r2SCAN meta-GGA predicts that ZnInGa6 (space group Pmm2, orthorhombic) has a real dielectric function ε1(633 nm) of -14 and an imaginary part of the dielectric constant at a wavelength of 633 nm of 9.7.
r2SCAN meta-GGA gives ZnInF5 (space group C2/c, monoclinic) a NN Zn–F separation of 1.91 Å and a NN In–F separation of 2.05 Å.
r2SCAN meta-GGA predicts that YScPdCu (space group Amm2) has an unscreened free-electron (Drude) plasma energy of 3.86 eV, a minimum principal-axis bare plasma energy ħω_p,min of 3.11 eV, a lowest plasmon energy of 11.81 eV, a plasmonic FOM (−Re ε/Im ε) at 633 nm of 0.50, a solar absorptance αs (opaque) of 39 % and a visible light transmission (VLT) through a 10 nm film of 38 %.
r2SCAN meta-GGA gives Mg2Hg2IO6 (space group C2/m, monoclinic) a NN I–O separation of 1.89 Å, a NN Mg–O separation of 2.10 Å and a closest Hg–Hg contact distance of 2.66 Å.
r2SCAN meta-GGA predicts that LaIrCuGa2 (space group P4/nmm) has a 450 nm reflectance of 52 %, a 550 nm reflectance of 53 %, a 633 nm reflectance of 54 % and a 650 nm reflectance of 55 %.
r2SCAN meta-GGA gives PtRuO4 (space group I41md, tetragonal) a largest magnetic moment from the spin density integrated over an atomic sphere of 0.90 μB, a mean spin splitting ⟨ΔEs⟩ of the filled bands (topmost 1 eV) of 0.119 eV, a mean spin splitting ⟨ΔEs⟩ of the empty bands (lowest 1 eV) of 0.091 eV and a ΔE (lowest non-altermagnetic order minus lowest altermagnetic order) of 16 meV per magnetic atom.
r2SCAN+U gives V2O3F3 (space group P1, triclinic) an electron effective mass me* (8° off the b-axis) of 3.5 m₀, a conduction-band effective mass at 8° from the a axis of 3.9 m₀ and a me* (⊥ ab) of 29 m₀.
r2SCAN + spin-orbit coupling gives AgSbO3 (space group C2/m) a bandgap (r2SCAN, SOC included) of 0.63 eV. Experimentally, AgSbO3 (phase not stated) has a band gap of 2.3 eV.